DFT results

α-quartz silica, P_Si-Sn_Si pair, total spin moment of 1 μB in the 0 charge state and 0 μB in the -1 charge state, with a metastable structure in the 0 charge state; DD-r2SCAN (remark: such values missed their lab check); relaxation energy (charge 0, from the geometry of charge -1): 1.80 eV; relaxation energy (charge -1, from the geometry of charge 0): 1.94 eV
corundum (aluminum oxide), Zr_Al, spin state with total moment 0 μB for defect charge +1 and 1 μB for defect charge 0; hybrid DFT (HSE06) (remark: such values missed their lab check); relaxation energy (charge +1, from the geometry of charge 0): 1.17 eV; Huang Rhys factor (charge +1, from the geometry of charge 0): 14; effective phonon energy (charge +1, along the +1/0 configuration coordinate): 73 meV; relaxation energy (charge 0, from the geometry of charge +1): 1.17 eV; Huang Rhys factor (charge 0, from the geometry of charge +1): 15; effective phonon energy (charge 0, along the +1/0 configuration coordinate): 72 meV